Simulation summary

Calculations on a surface As atom (bonded to 2 Ga, and to O of the adsorbate; 1.2 Å above the adsorbate-free surface's top heavy atom) beside intact adsorbed O2 on clean (110)-oriented GaAs surface (at a coverage of 0.74/nm²) with r²SCAN ΔSCF on r²SCAN+rVV10 geometries (remark: its lab check passed, but had no case like this; a bond of the surface opens) yield an arsenic 3d5/2 core-electron binding energy shift (ΔCEBE) from the same level in the substrate of 0.78 eV, an initial-state contribution to the As 3d5/2 core-level shift relative to the substrate peak of 0.42 eV and an As 3d5/2 core-level shift from the substrate line (final-state part only) of 0.36 eV.

With PBEsol with a finer k-mesh on r²SCAN+rVV10 geometries, we obtain for a shorted thin-film capacitor of wurtzite-structured Al$_{0.67}$Sc$_{0.33}$N(0001) with Ti-terminated TiN(111) as top and bottom electrodes (8 cation planes thick, ordered alloy with zigzag chains of the rarer cation, rock-salt TiN strained to fit the film, abrupt single-domain model, with Al in place of all the outermost cations at its top interface) (remark: not checked against measurements; the electrode is strained by up to 5.6%) an energy difference between polarization states (up minus down) of 0.13 J/m2.

With HSE06, we obtain for B on Si's site near the interface of SiO2 on Si(001) (model 3) (1.5 Å into the amorphous SiO2 from interface 2, at a site bonded to 4 O, Fermi level at the VBM of Si, against α-rhombohedral B and Si) (remark: one site in one model; not checked against measurements) a formation energy for a defect charge of -1 of 2.86 eV.

With r²SCAN on r²SCAN+rVV10 geometries, we obtain for a surface Al atom (bonded to 3 O, and to O of the adsorbate; 0.1 Å below the adsorbate-free surface's top heavy atom) beside reacted acetic acid (split into C2H3O2 (on Al) and H (on O)) on clean amorphous Al$_2$O$_3$ surface (at a coverage of 0.90/nm²) (remark: one small patch, and a learned potential made the glass; other products may be lower) a Bader effective charge of aluminum in the ground state of 2.48 e and a Bader charge on Al in the core-hole state, including the charge of the hole of 2.97 e.

Calculations on the reaction Sn-O + H2 → Sn-H + H-O of one molecule with one Sn-O bond in glassy SnO$_2$ (attack on the Sn of an SnO5 unit at one 2.05 Å bond chosen for a low saddle point, leaving O shared by 3 Sn at 102° and 131° to that bond) with rev-vdW-DF2 on r²SCAN+rVV10 geometries (remark: not checked against measurements; a learned potential made the glass; other bonds change too; the search is unsure in glasses with a metal) yield an E(pre-reaction complex) − E(empty glass) − E(free molecule) of 0.67 eV.

With r²SCAN on r²SCAN+rVV10 geometries, we obtain for one HCl molecule in glassy GeS$_2$ (at the bottleneck of one simulation cell, centered 2.34 Å from the nearest atom of the unperturbed glass, shortest guest–host contact H···S 2.69 Å) (remark: not checked against measurements; a learned potential made the glass; for the intact gas, which may also react with the glass; the top is approximate, as no saddle converged) an activation energy of permeability (peak of the lowest-barrier path across the glass, gas-phase reference) of 0.69 eV and an activation energy for diffusion, from the most stable site to the top of the easiest path through the glass of 0.92 eV.

Calculations on an N vacancy with added H near the interface of pseudomorphic Al0.25Ga0.75N on GaN(0001) (1.6 Å into the Al0.25Ga0.75N from interface 2, the N face, (000-1), of GaN against Al0.25Ga0.75N) with HISS (remark: one site in one model; shallow levels aren't counted; the passivant doesn't stay bonded at the defect) yield a most stable defect charge state with the Fermi energy at the valence-band maximum of GaN of 2 e and a thermodynamically stable charge state at E$_F$ = E$_{CBM}$ in GaN of 0.00 e.

With PBEsol ΔSCF on r²SCAN+rVV10 geometries, we obtain for an O atom (bonded to H and C; donating an H bond to N) of intact adsorbed acetylacetone (enol) on bare GaN(10-10) (coverage 1.01 per nm²) (remark: not checked against measurements; at best metastable, as a reacted form is lower) a ΔBE of O 1s with respect to O bonded to H and C in isolated gas-phase acetylacetone of -2.11 eV.

Calculations on B grain boundary diffusion along the Σ9 (114)[1$\bar{1}$0] symmetric tilt boundary in fcc Rh with RPBE (remark: the same calculation in r2SCAN missed its lab check) yield a ΔE$_{sub}$ of B relative to the most stable B state there of 1.12 eV and an energy penalty for interstitial occupancy by B relative to its most stable state there of 0.00 eV.

Calculations on diffusive transport of oxygen along the Al(111)/TiN(111) coincidence interface (TiN terminated by Ti) (coincidence-site match of 13:12 surface cells, θ = 16.1°, TiN strain -1.7%, -1.7%) with r2SCAN (remark: this method missed its lab check; an idealized interface) yield a ΔE$_{sub}$ of O relative to the most stable O state there of 0.38 eV and an energy penalty for interstitial occupancy by O relative to its most stable state there of 0.00 eV.

Calculations on Zr(NEtMe)4 adsorbed on bare Al(111) (coverage 0.69 per nm², intact) with vdW-DF2 (remark: the same calculation in r2SCAN+rVV10 missed its lab check) yield an adsorbate binding energy E$_b$ (more negative = stronger binding) of -0.98 eV.

Calculations on antipolar Pbca ZrO$_2$ co-doped with 6.25% Ta on the cation sublattice and 3.12% N on the anion sublattice (no applied stress, one SQS realization with cell contents Zr$_{30}$Ta$_2$O$_{62}$N$_2$) with LDA (remark: not checked against measurements) yield a total energy difference with respect to the polar Pca2_1 polymorph of -11.9 meV per formula unit.

With harmonic transition-state theory on RPBE//rev-vdW-DF2, we obtain for the reaction Co(acac)3* → Co(acac)2* + acac* on Co/Si-terminated CoSi(100) precovered with 14.1 Si per nm² (1.56 nm² cell, acac: acetylacetonate) (remark: the surface itself rearranges; may be too fast, as any rise to the separated fragments isn't counted; the reactant is unbound in this method, so this means little) a log10(k$_f$/s⁻¹) at 200 °C of 13.0, a log10(k$_f$/s⁻¹) at 300 °C of 13.1 and a log10(k$_f$/s⁻¹) at 400 °C of 13.1.

With HSE06-D3(BJ)//r²SCAN+rVV10 with a ωB97M-V cluster correction, we obtain for the reaction Si4H10(g) → Si2H5* + Si2H5* (dissociative adsorption) at the two atoms of one dimer (bare Si and bare Si) on otherwise H-terminated Si(001)-(2×1) (2.36 nm² surface cell) (remark: r2SCAN+rVV10 missed its lab check on barriers; a lower path may exist) an activation barrier relative to the adsorbed state of 0.77 eV, a relative energy of the transition state (zero = separated reactants) of -0.18 eV, a reverse activation barrier E$_a$(rev) of 2.86 eV and an E$_a$,overall (largest energy increase from any state to a later one) of 0.77 eV.

Calculations on the homogeneous gas reaction in which MoOF$_4$ and SiCl$_4$ swap ligands to yield MoOClF$_3$ and SiCl$_3$F with ωB97X-D3(BJ) yield a change in entropy from reactants to products at 298 K and 1 bar of 22.7 J/(mol K) and a change in zero-point energy on reaction of 0.7 kJ mol⁻¹.

With HSE06 on r²SCAN geometries, we obtain for an O atom (bonded to 2 Ga and 1 Zn; 2.16 Å from the defect) at interstitial H (charge +1; as a hydroxyl; nearest metals Ga at 2.4 Å, Ga at 2.5 Å, Ga at 2.9 Å, Ga at 3.1 Å and Zn at 3.3 Å) in non-crystalline Ga-Zn oxide of metal composition Ga:Zn = 5:1 (remark: such values missed their lab check; a learned potential made the glass) a ¹⁷O quadrupolar coupling constant C_Q of -4.89 MHz.

Calculations on a Ta substitutional on Zr paired with an O vacancy defect in baddeleyite (zirconia) (lowest formation energy configuration for each q) with r2SCAN (remark: not checked against measurements) yield a (0/−) thermodynamic transition level above the valence band edge of 4.05 eV, a pressure coefficient of the energy separation from the VBM up to the (0/-1) level of 6 meV/GPa and a pressure coefficient of the depth of the (0/-1) charge transition level below the conduction band edge of -5 meV/GPa.

With PBEsol, we obtain for the band of the bend of OH bonded to Si (mixed with the motion of the slab's own bonds; Si-O stretch of OH bonded to Si; the lower in wavenumber of 2 such; 2 modes per cell) at the reacting site before the step O-HfCl3* + MeNH2 → O-HfCl2(NHMe)* + HCl (earlier: HfCl4 binds at O-H and loses Cl as HCl) on α-cristobalite SiO2(101) with 4.9 single silanols per nm² (1.6 nm² cell) (remark: not checked against measurements; less sure, as it couples to atoms that were held; rough, from few k-points) an IR band intensity per simulation cell (sum over both field directions parallel to the surface) of 390 km/mol.

With HSE06, we obtain for O vacancy decorated with 2 H atoms near the amorphous HfO$_2$/amorphous SiO$_2$ interface (depth in a-SiO$_2$ = 1.5 Å, relative to interface 1) (remark: one site in one model) a net spin magnetic moment in charge state +2 of 0.00 μ_B.

Calculations on an In atom (bonded to 5 O; to 6 O without the defect; 2.54 Å from the defect) at interstitial H (charge +1; as a hydroxyl; nearest metals In at 2.5 Å, Ga at 2.6 Å, In at 2.6 Å, Ga at 2.8 Å and In at 2.8 Å) in non-crystalline In-Ga oxide of metal composition In:Ga = 2:1 with r2SCAN (remark: not checked against measurements; a learned potential made the glass; without the cell's charged background, about 0.2 eV higher per unit of positive charge; with the core hole its sign may differ) yield an initial-state In 1s binding energy relative to the average for indium in the defect-free film of 0.64 eV and an initial-state In 1s core-level binding energy shift relative to the same atom in the defect-free structure of 0.18 eV.

Calculations on c-[CCH$_2$CH$_2$CHCHCHCH$_2$CH]* + O* → c-[CCH$_2$CH$_2$CCHCH$_2$CHCH]* + OH* on Ir(100) with r²SCAN+rVV10//rev-vdW-DF2 (remark: not checked against measurements) yield a ΔE$_{rxn}$ (species adsorbed separately) of -0.57 eV.

Calculations on interstitial H near the interface of amorphous ZrO2 on amorphous Al2O3 (1.9 Å into the amorphous ZrO2 from interface 2, bonded to 1 O at charge +1, bonded to 2 Zr at charge -1) with TASK (remark: one site in one model; a metastable level in HSE06; the H stays a proton, with its electrons on the stack's own atoms; the same calculation in HSE06 missed its lab check) yield a thermodynamic charge-state transition energy (0/-1) measured from the valence band top of amorphous ZrO$_2$ of 2.87 eV.

With r²SCAN+rVV10, we obtain for the reaction Zn-O + NH3 → Zn-NH2 + H-O of one molecule with one Zn-O bond in amorphous InGaZnO4 (at one 1.97 Å bond picked as typical, with the attacked Zn bonded to 5 O, and the leaving O to 1 Ga, 1 Zn and 1 In at angles of 99° and 126° to the bond, before the molecule comes) (remark: a learned potential made the glass) a Bader charge on the attacked Zn atom of 1.32 e and a Bader effective charge of the departing O atom of -1.29 e.

Calculations on one F atom on suspended monolayer hexagonal BN with a 21.8° tilt boundary composed of pentagon and heptagon rings that has B–B bonds (final site on arrival from the upper side of the relaxed defect, whose faces are inequivalent) with r²SCAN+rVV10 yield a signed height above the sheet's mid-plane of 1.85 angstrom, a Bader charge on F of -0.83 e, a site-projected magnetic moment of F inside its PAW sphere of 0.09 μ_B, a shortest distance between the guest F and the B atoms of the sheet of 1.40 angstrom, a max. atomic displacement (sheet) of 0.50 angstrom and a magnetic moment from the integrated net spin density of 1 μ_B.

Calculations on Al-doped cubic ZnS (F-43m) with 6.25% of the Zn sites substituted (1.6×10²¹ cm⁻³) (periodic neutral impurities, r2SCAN lattice of the undoped host, spin-orbit coupling neglected) with TASK on r²SCAN geometries (remark: not checked against measurements; the Fermi level is uncertain; the sampled k-points may miss some valleys) yield a penetration of the Fermi level into the conduction band of 0.963 eV.

With PBEsol ΔSCF on r²SCAN+rVV10 geometries, we obtain for a surface O atom (bonded to 2 Hf, and to Si of the adsorbate; 0.3 Å above the adsorbate-free surface's top heavy atom) beside reacted SiCl4 (split into Cl3Si (on Hf and O) and Cl (on Hf)) on clean m-HfO$_2$(001) (at a coverage of 0.95/nm²) (remark: its lab check passed, but had no case like this; the surface is metastable, as it has a lower form; includes a rearrangement of the slab; other products may be lower) an E$_B$(O 1s) (adsorbate-free surface E$_{vac}$ = 0, calibrated to one experimental line) of 537.41 eV and an oxygen 1s core-electron binding energy shift (ΔCEBE) from the same level in the substrate of 1.23 eV.

With r²SCAN+rVV10, we obtain for the reaction Ge-Ge + H2S → Ge-SH + H-Ge of one molecule with one Ge-Ge bond in amorphous GeSe (at one 2.6 Å bond picked for a low transition state, with the attacked Ge bonded to 2 Se and 1 Ge, and the leaving Ge to 2 Se and 2 Ge at angles of 103°, 110° and 127° to the bond) (remark: a learned potential made the glass; other bonds change too; includes a lasting rearrangement of the glass) a zero-point energy (ZPE) contribution to the transition state energy, referenced to the isolated molecule and the empty glass of -0.02 eV and a ZPE(products) − ZPE(free reactant molecule) − ZPE(empty glass) of 0.05 eV.

Calculations on an S atom (bonded to H and C, and to In of the surface; donating an H bond to O) of intact adsorbed EtSH on bixbyite In$_2$O$_3$ exposing an adsorbate-free (111) plane (at a coverage of 0.56/nm²) with r²SCAN ΔSCF on r²SCAN+rVV10 geometries (remark: its lab check passed, but had no case like this; at best metastable, as a reacted form is lower) yield an E$_B$(S 2p3/2) (adsorbate-free surface E$_{vac}$ = 0, calibrated to one experimental line) of 168.94 eV.

Calculations on an ordered monolayer of the amine C8H19N (R-NH2 → RNH2*, R = octyl) on pristine Ti(0001) (surface density 3.85 molecules per nm², 2 in each cell) with BEEF-vdW on rev-vdW-DF2 geometries (remark: not checked against measurements; r2SCAN+rVV10's magnetism here may be an artefact) yield a substrate workfunction (WF) before SAM deposition of 4.53 eV.

Calculations on the reaction Co(CH3CH(CH3)NC(CH2)NCH(CH3)CH3)(iPr-amd)* → Co(iPr-amd)* + CH3CH(CH3)NC(CH2)NCH(CH3)CH3* on Co/Si-terminated CoSi2(110) (iPr-amd: N,N'-diisopropylacetamidinate) with harmonic transition-state theory on r²SCAN+rVV10//rev-vdW-DF2 (remark: the same calculation in rev-vdW-DF2 missed its lab check on barriers; no saddle was found on the path) yield a log10(k$_f$/s⁻¹) at 200 °C of 13.0, a log10(k$_f$/s⁻¹) at 300 °C of 13.1, a log10(k$_f$/s⁻¹) at 400 °C of 13.1 and a common logarithm of the rate constant of the back reaction in s⁻¹ per site, at 300 °C and unit coverages of -12.1.

With optB88-vdW//rev-vdW-DF2, we obtain for TiI4* on Si-terminated C54-TiSi2(111) with 3.7 preadsorbed N(CH3)2* per nm² (A = 1.36 nm²) (remark: the same calculation in rev-vdW-DF2 missed its lab check on clean surfaces) an adsorption energy ΔE$_{ads}$ (exothermic negative) of -1.02 eV.

Calculations on the reaction HCOOH* → HCO* + OH* on Ru(10-15) precovered with 1.2 dmbd per nm² (1.69 nm² cell, dmbd: 2,3-dimethylbutadiene) with harmonic transition-state theory on r²SCAN+rVV10//rev-vdW-DF2 (remark: the same calculation in rev-vdW-DF2 missed its lab check on clean surfaces' barriers; any barrier to entering the layer is left out) yield a decadic logarithm of the reactive sticking coefficient at 300 °C in the absence of blocking by the layer of 0.0.